First-principles data

Q: What does r²SCAN give for the 121Sb Mössbauer parameters of RhGaSb (F-43m, cubic)?
A: The isomer shift against InSb (Sb) is 0.63 mm/s and the quadrupole coupling (Sb) is 0.00 mm/s.

Task: estimate the r²SCAN result for the 121Sb Mössbauer parameters of CaPtSb (P-6m2, hexagonal).
Answer: isomer shift against InSb (Sb) 1.64 mm/s, quadrupole coupling (Sb) -1.35 mm/s, field gradient Vzz (Sb) 3.07 ×10²¹ V/m² and field gradient's asymmetry (Sb) 0.00

Q: What does r²SCAN give for the 121Sb Mössbauer spectrum of Hf2Pt2GaSb (I-42d)?
A: The isomer shift against InSb (Sb) is 2.36 mm/s, the quadrupole coupling (Sb) is -0.71 mm/s, the field gradient Vzz (Sb) is 1.63 ×10²¹ V/m² and the field gradient's asymmetry (Sb) is 0.00.

Q: What does r²SCAN give for the 121Sb Mössbauer parameters of Ca₂Pd₄SbAs₃ (P-4m2, tetragonal)?
A: The isomer shift against InSb (Sb) is -0.60 mm/s, the quadrupole coupling (Sb) is 7.50 mm/s, the field gradient Vzz (Sb) is -17.1 ×10²¹ V/m² and the field gradient's asymmetry (Sb) is 0.00.

Task: estimate the r²SCAN result for the 121Sb Mössbauer spectrum of Ga2CrSbO8 (Cmmm).
Answer: isomer shift against InSb (Sb) 8.00 mm/s, quadrupole coupling (Sb) 4.47 mm/s, field gradient Vzz (Sb) 10.2 ×10²¹ V/m² and field gradient's asymmetry (Sb) 0.98

Task: estimate the r²SCAN result for the 121Sb Mössbauer parameters of Zr₅CSb₃ (P6₃/mcm, hexagonal).
Answer: isomer shift against InSb (Sb) 1.77 mm/s, quadrupole coupling (Sb) 6.62 mm/s, field gradient Vzz (Sb) -15.1 ×10²¹ V/m² and field gradient's asymmetry (Sb) 0.89

Q: What does r²SCAN give for the 121Sb Mössbauer spectrum of Mn3Sb(PO4)4 (Pm)?
A: The isomer shift against InSb (Sb) is 7.24 mm/s, the quadrupole coupling (Sb) is -5.49 mm/s, the field gradient Vzz (Sb) is 12.5 ×10²¹ V/m² and the field gradient's asymmetry (Sb) is 0.72.

Task: estimate the r2SCAN+rVV10 result for the 121Sb Mössbauer spectrum of PdSb2S4 (P21/c).
Answer: isomer shift against InSb (Sb) -5.37 mm/s, quadrupole coupling (Sb) 9.89 mm/s, field gradient Vzz (Sb) -22.6 ×10²¹ V/m² and field gradient's asymmetry (Sb) 0.44

Task: estimate the r2SCAN+rVV10 result for the 121Sb Mössbauer parameters of YSbSe₃ (P2₁/m, monoclinic).
Answer: isomer shift against InSb (Sb) -6.71 mm/s, quadrupole coupling (Sb) 4.30 mm/s, field gradient Vzz (Sb) -9.81 ×10²¹ V/m² and field gradient's asymmetry (Sb) 0.00

Task: estimate the r²SCAN result for the 121Sb Mössbauer parameters of Ti₂Ni₂AlSb (I-42d, tetragonal).
Answer: isomer shift against InSb (Sb) 2.71 mm/s, quadrupole coupling (Sb) -1.09 mm/s, field gradient Vzz (Sb) 2.48 ×10²¹ V/m² and field gradient's asymmetry (Sb) 0.00

Task: estimate the r²SCAN result for the 121Sb Mössbauer parameters of BaRh₅Sb₂ (Immm, orthorhombic).
Answer: isomer shift against InSb (Sb) 2.12 mm/s, quadrupole coupling (Sb) -5.32 mm/s, field gradient Vzz (Sb) 12.1 ×10²¹ V/m² and field gradient's asymmetry (Sb) 0.11

Q: What does r2SCAN+rVV10 give for the 121Sb Mössbauer parameters of Ca₄SbAs₂ (I-42d, tetragonal)?
A: The isomer shift against InSb (Sb) is 1.02 mm/s, the quadrupole coupling (Sb) is -2.79 mm/s, the field gradient Vzz (Sb) is 6.37 ×10²¹ V/m² and the field gradient's asymmetry (Sb) is 0.00.

Task: estimate the r²SCAN result for the 121Sb Mössbauer parameters of Ag₂Au₂Sb (P4/mbm, tetragonal).
Answer: isomer shift against InSb (Sb) -3.40 mm/s, quadrupole coupling (Sb) 2.63 mm/s, field gradient Vzz (Sb) -6.00 ×10²¹ V/m² and field gradient's asymmetry (Sb) 0.00

Task: estimate the r2SCAN+rVV10 result for the 121Sb Mössbauer parameters of LaZnSb (P3m1, trigonal).
Answer: isomer shift against InSb (Sb) 1.48 mm/s, quadrupole coupling (Sb) 3.38 mm/s, field gradient Vzz (Sb) -7.72 ×10²¹ V/m² and field gradient's asymmetry (Sb) 0.00

Task: estimate the r²SCAN result for the 121Sb Mössbauer parameters of CaPdSb (P-6m2, hexagonal).
Answer: isomer shift against InSb (Sb) 1.13 mm/s, quadrupole coupling (Sb) -7.30 mm/s, field gradient Vzz (Sb) 16.6 ×10²¹ V/m² and field gradient's asymmetry (Sb) 0.00

Q: What does r2SCAN+rVV10 give for the 121Sb Mössbauer parameters of Tl₃AcSb₂Te₆ (C2/m, monoclinic)?
A: The isomer shift against InSb (Sb) is -6.84 mm/s, the quadrupole coupling (Sb) is 1.26 mm/s, the field gradient Vzz (Sb) is -2.88 ×10²¹ V/m² and the field gradient's asymmetry (Sb) is 0.42.

Task: estimate the r²SCAN result for the 121Sb Mössbauer parameters of Ag₂MnSbS₄ (Pmn2₁, orthorhombic).
Answer: isomer shift against InSb (Sb) -4.12 mm/s, quadrupole coupling (Sb) 2.08 mm/s, field gradient Vzz (Sb) -4.75 ×10²¹ V/m² and field gradient's asymmetry (Sb) 0.05

Task: estimate the r²SCAN result for the 121Sb Mössbauer parameters of LaPd₂BiSb (P4/nmm, tetragonal).
Answer: isomer shift against InSb (Sb) 1.94 mm/s, quadrupole coupling (Sb) -0.22 mm/s, field gradient Vzz (Sb) 0.50 ×10²¹ V/m² and field gradient's asymmetry (Sb) 0.00

Task: estimate the r²SCAN result for the 121Sb Mössbauer spectrum of Ni7GeSb2P2 (I4/mmm).
Answer: isomer shift against InSb (Sb) -0.69 mm/s, quadrupole coupling (Sb) -2.03 mm/s, field gradient Vzz (Sb) 4.64 ×10²¹ V/m² and field gradient's asymmetry (Sb) 0.00

Task: estimate the r2SCAN+rVV10 result for the 121Sb Mössbauer spectrum of CuSbF5 (C2/c).
Answer: isomer shift against InSb (Sb) -6.76 mm/s, quadrupole coupling (Sb) 13.43 mm/s, field gradient Vzz (Sb) -30.6 ×10²¹ V/m² and field gradient's asymmetry (Sb) 0.05

Task: estimate the r2SCAN+rVV10 result for the 121Sb Mössbauer parameters of Cs₄TlSbCl₁₂ (I4₁/amd, tetragonal).
Answer: isomer shift against InSb (Sb) 4.55 mm/s, quadrupole coupling (Sb) -0.09 mm/s, field gradient Vzz (Sb) 0.196 ×10²¹ V/m² and field gradient's asymmetry (Sb) 0.00

Task: estimate the r²SCAN result for the 121Sb Mössbauer parameters of ScPd₈Sb₂ (Immm, orthorhombic).
Answer: isomer shift against InSb (Sb) 1.64 mm/s, quadrupole coupling (Sb) -1.82 mm/s, field gradient Vzz (Sb) 4.15 ×10²¹ V/m² and field gradient's asymmetry (Sb) 0.68

Q: What does r2SCAN+rVV10 give for the 121Sb Mössbauer spectrum of TlAgSbBr6 (P-31c)?
A: The isomer shift against InSb (Sb) is -8.29 mm/s, the quadrupole coupling (Sb) is -0.51 mm/s, the field gradient Vzz (Sb) is 1.17 ×10²¹ V/m² and the field gradient's asymmetry (Sb) is 0.00.

Task: estimate the r²SCAN result for the 121Sb Mössbauer parameters of Sc₃Zr₃FeSb₂ (P-62m, hexagonal).
Answer: isomer shift against InSb (Sb) 2.14 mm/s, quadrupole coupling (Sb) -0.17 mm/s, field gradient Vzz (Sb) 0.39 ×10²¹ V/m² and field gradient's asymmetry (Sb) 0.00

Q: What does r²SCAN give for the 121Sb Mössbauer parameters of La₂Ni₂SbAs (P-6m2, hexagonal)?
A: The isomer shift against InSb (Sb) is 2.24 mm/s, the quadrupole coupling (Sb) is 0.35 mm/s, the field gradient Vzz (Sb) is -0.81 ×10²¹ V/m² and the field gradient's asymmetry (Sb) is 0.00.

Task: estimate the r2SCAN+rVV10 result for the 121Sb Mössbauer parameters of BaSb₂F₁₂ (P-1, triclinic).
Answer: isomer shift against InSb (Sb) 9.85 mm/s, quadrupole coupling (Sb) -1.28 mm/s, field gradient Vzz (Sb) 2.92 ×10²¹ V/m² and field gradient's asymmetry (Sb) 0.86

Task: estimate the r²SCAN result for the 121Sb Mössbauer spectrum of CoSbF5 (C2/c).
Answer: isomer shift against InSb (Sb) -7.54 mm/s, quadrupole coupling (Sb) 13.70 mm/s, field gradient Vzz (Sb) -31.3 ×10²¹ V/m² and field gradient's asymmetry (Sb) 0.38

Task: estimate the r²SCAN result for the 121Sb Mössbauer parameters of AlVSbO₆ (P4₂nm, tetragonal).
Answer: isomer shift against InSb (Sb) 7.95 mm/s, quadrupole coupling (Sb) -1.91 mm/s, field gradient Vzz (Sb) 4.35 ×10²¹ V/m² and field gradient's asymmetry (Sb) 0.38

Q: What does r2SCAN+rVV10 give for the 121Sb Mössbauer spectrum of Bi9Sb (Cm)?
A: The isomer shift against InSb (Sb) is -2.33 mm/s, the quadrupole coupling (Sb) is 2.74 mm/s, the field gradient Vzz (Sb) is -6.24 ×10²¹ V/m² and the field gradient's asymmetry (Sb) is 0.52.

Q: What does r²SCAN give for the 121Sb Mössbauer spectrum of Ca2Au3Sb (Pmm2)?
A: The isomer shift against InSb (Sb) is 0.08 mm/s, the quadrupole coupling (Sb) is 6.12 mm/s, the field gradient Vzz (Sb) is -13.9 ×10²¹ V/m² and the field gradient's asymmetry (Sb) is 0.93.

Task: estimate the r²SCAN result for the 121Sb Mössbauer spectrum of Ti6NbSb (Amm2).
Answer: isomer shift against InSb (Sb) 2.61 mm/s, quadrupole coupling (Sb) -1.58 mm/s, field gradient Vzz (Sb) 3.60 ×10²¹ V/m² and field gradient's asymmetry (Sb) 0.58

Q: What does r2SCAN+rVV10 give for the 121Sb Mössbauer parameters of Ga₂SnSb (I-42d, tetragonal)?
A: The isomer shift against InSb (Sb) is 0.11 mm/s, the quadrupole coupling (Sb) is -0.34 mm/s, the field gradient Vzz (Sb) is 0.78 ×10²¹ V/m² and the field gradient's asymmetry (Sb) is 0.00.